NiYC₂ (space group #38), (100) surface plane, top layer a half layer of Y, then NiC₂
functional: r2SCAN
outer atoms move out from slab middle (Y): -0.24 Å